DFT results

At the DFT (PBEsol) level, the neutral point defect V_Mg in MgZn2S3 (space group I-4m2, tetragonal) (30-atom host supercell) (remark: doubtful: the moment doesn't fit the electron count, so bands are partly filled on this k-mesh) shows a net magnetic moment of the simulation cell (spin only) of 1.778 Bohr magnetons and a largest single-site spin moment (m_max) of 0.209 Bohr magnetons.
According to r²SCAN+rVV10, Au substituting for Pd in CaPdPtGe2 (space group I-4m2) (1 in 5) has a substitution energy E_sub of 0.91 eV.
At the MACE-MPA-0 (machine-learned potential) level, the neutral point defect V_Te (site 3 of 5) in Zr2Pd3Te10 (space group P-1, triclinic) (supercell size: 30 atoms, reference: pure elements) (remark: doubtful: it includes the strain energy of another functional's geometry) shows a ΔEf of 0.29 eV.
According to r²SCAN+rVV10, YScZnIn (space group F-43m, cubic) has a DOS near EF (about ±0.2 eV) of 0.678 states/eV per atom and a Fermi velocity averaged over the Fermi surface of 3.426 10⁵ m/s.
According to DFT-LDA, the (100) surface plane of Fe2Ir5Ni2 (space group C2/m, monoclinic) (film thickness 10.5 Å) (remark: not the ground state; doubtful: it includes the strain energy of another functional's geometry) has a surface energy σ of 4.29 J m-2.
At the HSE06+D3(BJ) level, a sheet of FeTaTe3 (space group P21/m) (1 layer) shows a DOS near EF (about ±0.2 eV) of 0.220 states/eV per atom and a largest single-site spin moment (m_max) of 2.904 Bohr magnetons.
According to HSEsol, a neutral Br vacancy in HfTiBr6 (space group P-31m) (24-atom cell) has a net magnetic moment of the simulation cell (spin only) of 3 Bohr magnetons and a largest single-site spin moment (m_max) of 1.360 Bohr magnetons.
At the DFT (PBEsol) level, the neutral point defect V_Ti in Ti2MoAu (space group Fm-3m, cubic) (32-atom host supercell) shows a DOS near EF (about ±0.4 eV) of 0.777 states/eV per atom.
According to PBEsol+DMFT, Lu3Ru2Al (space group P4/mmm, tetragonal) has a calculated energy gap of 0.00 eV.
At the PET-OMat-S (machine-learned potential) level, MgAgZn2 (space group I-4m2, tetragonal) shows a G_VRH of 21.18 GPa, a Hill-averaged Young's modulus of 57.25 GPa, a c11 of 85.44 GPa, a c12 of 52.96 GPa, a c13 of 55.66 GPa and a c33 of 80.15 GPa.
At the HSE06 hybrid DFT level, GaSO3H (space group P-1, triclinic) shows a calculated energy gap of 5.81 eV.
At the r²SCAN-L level, W6Si3CN2 (space group P2) shows a calculated energy gap of 0.00 eV.